Calculations on an iron-on-gallium substitution (Fe_Ga) in luzonite Ga3AlAs4 (space group P-43m, No. 215) (alloy with an ordered atomic arrangement) with r²SCAN with HSE06 band edges (remark: this method missed its lab check on levels) yield a zero phonon line (electron capture at charge 0) of 0.89 eV, a relaxation energy (electron capture at charge 0) of 0.09 eV and an emission width at 300 K (electron capture at charge 0) of 0.16 eV.
With HSE, we obtain for a carbon-on-antimony substitution (C_Sb) in tellurantimony (diantimony tritelluride) (remark: an unsure finite-size correction; a charge may not be stable; this method missed its lab check on levels) a zero phonon line (hole capture at charge -1) of 0.30 eV, an emission peak if radiative (hole capture at charge -1) of 0.20 eV and an emission width at 300 K (hole capture at charge -1) of 0.16 eV.
With HSE, we obtain for P on Mg's site in MgAl2O4 spinel (space group Fd-3m) (remark: a charge may not be stable) a zero phonon line (hole capture at charge 0) of 5.28 eV, a relaxation energy (hole capture at charge 0) of 2.58 eV, a mean phonon energy (hole capture at charge 0) of 49 meV, a lower bound on the Huang Rhys factor (hole capture at charge 0) of 52.7, a classical barrier to nonradiative capture (hole capture at charge 0) of 0.71 eV and an emission peak if radiative (hole capture at charge 0) of 2.70 eV.
With DD-RSH-CAM, we obtain for an interstitial tungsten atom (W_i) in Bi3SbTe6 (space group R-3m, No. 166) (alloy with an ordered atomic arrangement) (remark: a lower state may be missing; a charge may not be stable; this method missed its lab check on levels) a zero phonon line (hole capture at charge +2) of 0.35 eV, a relaxation energy (hole capture at charge +2) of 0.49 eV, a mean phonon energy (hole capture at charge +2) of 10 meV, a lower bound on the Huang Rhys factor (hole capture at charge +2) of 47.9 and a classical barrier to nonradiative capture (hole capture at charge +2) of 0.01 eV.
With r²SCAN+rVV10 with HSE06 band edges, we obtain for a lithium-on-molybdenum substitution (Li_Mo) in 3R-moly disulfide a zero phonon line (hole capture at charge -2) of 0.88 eV, a relaxation energy (hole capture at charge -2) of 0.05 eV and an emission width at 300 K (hole capture at charge -2) of 0.12 eV.
Calculations on an iron-on-zirconium substitution (Fe_Zr) in lead zirconate titanate 50/50 (space group R3m, No. 160) with DD-RSH-CAM (remark: this method missed its lab check on levels) yield a zero phonon line (hole capture at charge -2) of 3.01 eV, a relaxation energy (hole capture at charge -2) of 1.05 eV, a mean phonon energy (hole capture at charge -2) of 69 meV, a classical barrier to nonradiative capture (hole capture at charge -2) of 0.91 eV, an emission peak if radiative (hole capture at charge -2) of 1.95 eV and an emission width at 300 K (hole capture at charge -2) of 0.68 eV.
Calculations on an interstitial nickel atom (Ni_i) in MgZnSe2 (space group P-4m2, No. 115) (alloy with an ordered atomic arrangement) with HSE (remark: a lower state may be missing; this method missed its lab check on levels) yield a zero phonon line (hole capture at charge 0) of 2.36 eV, a relaxation energy (hole capture at charge 0) of 0.52 eV, a mean phonon energy (hole capture at charge 0) of 25 meV, a lower bound on the Huang Rhys factor (hole capture at charge 0) of 20.9, a classical barrier to nonradiative capture (hole capture at charge 0) of 1.61 eV and an emission peak if radiative (hole capture at charge 0) of 1.83 eV.
With HSE, we obtain for a vanadium-on-aluminum substitution in InAlP2 (space group P-4m2, No. 115) (remark: this method missed its lab check on levels) a zero phonon line (hole capture at charge -1) of 1.54 eV, a relaxation energy (hole capture at charge -1) of 0.24 eV, a mean phonon energy (hole capture at charge -1) of 33 meV, a lower bound on the Huang Rhys factor (hole capture at charge -1) of 7.2, a classical barrier to nonradiative capture (hole capture at charge -1) of 1.79 eV and an emission peak if radiative (hole capture at charge -1) of 1.30 eV.
Calculations on a potassium-on-silicon substitution (K_Si) in silicon carbodiimide nitride (space group Aea2, No. 41) with r²SCAN with HSE06 band edges (remark: an unsure finite-size correction) yield a zero phonon line (electron capture at charge -2) of 2.90 eV, a relaxation energy (electron capture at charge -2) of 0.96 eV, a mean phonon energy (electron capture at charge -2) of 100 meV, a lower bound on the Huang Rhys factor (electron capture at charge -2) of 9.6, a classical barrier to nonradiative capture (electron capture at charge -2) of 0.98 eV and an emission width at 300 K (electron capture at charge -2) of 0.75 eV.
Calculations on Co on Dy's site in Dy2O3 (space group Ia-3) (on the 8a site with 6 O neighbours at a mean 2.28 Å) with r²SCAN with HSE06 band edges (remark: this method missed its lab check on levels) yield a zero phonon line (electron capture at charge 0) of 3.03 eV, a relaxation energy (electron capture at charge 0) of 0.87 eV, a mean phonon energy (electron capture at charge 0) of 59 meV, a lower bound on the Huang Rhys factor (electron capture at charge 0) of 14.7, a classical barrier to nonradiative capture (electron capture at charge 0) of 1.35 eV and an emission width at 300 K (electron capture at charge 0) of 0.59 eV.
With HSE, we obtain for an interstitial iron atom (Fe_i) in In4AsP3 (space group P-43m, No. 215) (alloy with an ordered atomic arrangement) (remark: a lower state may be missing; this method missed its lab check on levels) a zero phonon line (hole capture at charge +1) of 0.64 eV, a relaxation energy (hole capture at charge +1) of 0.20 eV, a mean phonon energy (hole capture at charge +1) of 24 meV, a lower bound on the Huang Rhys factor (hole capture at charge +1) of 8.0, a classical barrier to nonradiative capture (hole capture at charge +1) of 0.25 eV and an emission peak if radiative (hole capture at charge +1) of 0.45 eV.
Calculations on a niobium-on-aluminum substitution (Nb_Al) in InAl7N8 (space group Cm, No. 8) (alloy with ordered site occupancy, 4b crystallographic site with 4 adjacent nitrogen atoms, 1.90 Å away on average) with r²SCAN with HSE06 band edges yield a zero phonon line (hole capture at charge +1) of 2.69 eV, a relaxation energy (hole capture at charge +1) of 0.76 eV, a mean phonon energy (hole capture at charge +1) of 85 meV, a lower bound on the Huang Rhys factor (hole capture at charge +1) of 9.0, a classical barrier to nonradiative capture (hole capture at charge +1) of 1.23 eV and an emission width at 300 K (hole capture at charge +1) of 0.62 eV.
With DD-RSH-CAM, we obtain for a scandium-on-barium substitution (Sc_Ba) in rhombohedral barium metatitanate (space group R3m, No. 160) (remark: this method missed its lab check on levels) a zero phonon line (hole capture at charge 0) of 3.85 eV, a relaxation energy (hole capture at charge 0) of 1.15 eV, a mean phonon energy (hole capture at charge 0) of 74 meV, a lower bound on the Huang Rhys factor (hole capture at charge 0) of 15.5, a classical barrier to nonradiative capture (hole capture at charge 0) of 1.59 eV and an emission peak if radiative (hole capture at charge 0) of 2.71 eV.
With DD-RSH-CAM, we obtain for an iridium-on-germanium substitution (Ir_Ge) in Ge4SeS3 (space group P-1, No. 2) (chemically ordered alloy, 2i lattice site, coordination shell of 2 S and 1 Se with mean radius 2.48 Å) (remark: a charge may not be stable) a zero phonon line (hole capture at charge -1) of 0.81 eV, a relaxation energy (hole capture at charge -1) of 0.31 eV, a mean phonon energy (hole capture at charge -1) of 20 meV, a lower bound on the Huang Rhys factor (hole capture at charge -1) of 15.5, a classical barrier to nonradiative capture (hole capture at charge -1) of 0.20 eV and an emission peak if radiative (hole capture at charge -1) of 0.50 eV.
Calculations on Au on Al's site in Ga7AlAs8 (space group F-43m) (an ordered alloy) with DD-RSH-CAM (remark: may be too deep) yield a zero phonon line (hole capture at charge -2) of 0.91 eV, a relaxation energy (hole capture at charge -2) of 0.12 eV, a mean phonon energy (hole capture at charge -2) of 24 meV, a lower bound on the Huang Rhys factor (hole capture at charge -2) of 4.8, a classical barrier to nonradiative capture (hole capture at charge -2) of 1.37 eV and an emission peak if radiative (hole capture at charge -2) of 0.80 eV.
With r²SCAN with HSE06 band edges, we obtain for Rh on Mg's site in MgZn7Se8 (space group F-43m) (an ordered alloy) a zero phonon line (electron capture at charge +1) of 1.88 eV, a relaxation energy (electron capture at charge +1) of 0.22 eV, a mean phonon energy (electron capture at charge +1) of 25 meV, a lower bound on the Huang Rhys factor (electron capture at charge +1) of 8.9, a classical barrier to nonradiative capture (electron capture at charge +1) of 3.14 eV and an emission width at 300 K (electron capture at charge +1) of 0.26 eV.
Calculations on a manganese-on-gallium substitution (Mn_Ga) in Ga3AlP4 (space group P-43m, No. 215) (alloy with an ordered atomic arrangement) with HSE (remark: this method missed its lab check on levels) yield a zero phonon line (electron capture at charge 0) of 1.88 eV, a relaxation energy (electron capture at charge 0) of 0.22 eV, a mean phonon energy (electron capture at charge 0) of 35 meV, a lower bound on the Huang Rhys factor (electron capture at charge 0) of 6.3, a classical barrier to nonradiative capture (electron capture at charge 0) of 3.15 eV and an emission peak if radiative (electron capture at charge 0) of 1.66 eV.
With r²SCAN with HSE06 band edges, we obtain for Rh on Al's site in CuAu-ordered GaAlAs2 (space group P-4m2) (an ordered alloy) a zero phonon line (hole capture at charge -1) of 0.97 eV, a relaxation energy (hole capture at charge -1) of 0.12 eV, a mean phonon energy (hole capture at charge -1) of 30 meV, a lower bound on the Huang Rhys factor (hole capture at charge -1) of 3.9, a classical barrier to nonradiative capture (hole capture at charge -1) of 1.59 eV and an emission width at 300 K (hole capture at charge -1) of 0.19 eV.
Calculations on an interstitial palladium atom (Pd_i) in cubic lanthanum sesquioxide with r²SCAN with HSE06 band edges (remark: a lower state may be missing) yield a zero phonon line (electron capture at charge +2) of 2.86 eV, a relaxation energy (electron capture at charge +2) of 1.51 eV, a mean phonon energy (electron capture at charge +2) of 52 meV, a lower bound on the Huang Rhys factor (electron capture at charge +2) of 29.0, a classical barrier to nonradiative capture (electron capture at charge +2) of 0.30 eV and an emission width at 300 K (electron capture at charge +2) of 0.75 eV.
With HSE, we obtain for interstitial W in Al2SbAs (space group P-4m2) (an ordered alloy) (remark: a lower state may be missing; this method missed its lab check on levels) a zero phonon line (hole capture at charge 0) of 0.90 eV, a relaxation energy (hole capture at charge 0) of 0.12 eV, a mean phonon energy (hole capture at charge 0) of 35 meV, a lower bound on the Huang Rhys factor (hole capture at charge 0) of 3.3, a classical barrier to nonradiative capture (hole capture at charge 0) of 1.30 eV and an emission peak if radiative (hole capture at charge 0) of 0.78 eV.
Calculations on vanadium (V, which isn't a vacancy) on Al's site in rhombohedral LaAlO3 (space group R-3c) with DD-RSH-CAM (remark: this method missed its lab check on levels) yield a zero phonon line (electron capture at charge +1) of 3.44 eV, a relaxation energy (electron capture at charge +1) of 1.15 eV, a mean phonon energy (electron capture at charge +1) of 90 meV, a lower bound on the Huang Rhys factor (electron capture at charge +1) of 12.8, a classical barrier to nonradiative capture (electron capture at charge +1) of 1.14 eV and an emission peak if radiative (electron capture at charge +1) of 2.29 eV.
With r²SCAN with HSE06 band edges, we obtain for Fe on Zn's site in zinc-blende ZnS (space group F-43m) (remark: this method missed its lab check on levels) a zero phonon line (electron capture at charge +1) of 2.30 eV, a relaxation energy (electron capture at charge +1) of 0.27 eV, a mean phonon energy (electron capture at charge +1) of 31 meV, a lower bound on the Huang Rhys factor (electron capture at charge +1) of 8.9, a classical barrier to nonradiative capture (electron capture at charge +1) of 3.76 eV and an emission width at 300 K (electron capture at charge +1) of 0.30 eV.
With HSE, we obtain for an arsenic-on-magnesium substitution (As_Mg) in MgZn3Se4 (space group P-43m, No. 215) (alloy with an ordered atomic arrangement) a zero phonon line (hole capture at charge 0) of 1.91 eV, a relaxation energy (hole capture at charge 0) of 0.98 eV, a mean phonon energy (hole capture at charge 0) of 15 meV, a lower bound on the Huang Rhys factor (hole capture at charge 0) of 66.2, a classical barrier to nonradiative capture (hole capture at charge 0) of 0.22 eV and an emission peak if radiative (hole capture at charge 0) of 0.94 eV.
With DD-RSH-CAM, we obtain for a hafnium-on-aluminum substitution (Hf_Al) in GaAlSb2 (space group P-4m2, No. 115) (alloy with an ordered atomic arrangement) (remark: this method missed its lab check on levels) a zero phonon line (hole capture at charge 0) of 0.80 eV, a relaxation energy (hole capture at charge 0) of 0.06 eV, an emission peak if radiative (hole capture at charge 0) of 0.74 eV and an emission width at 300 K (hole capture at charge 0) of 0.13 eV.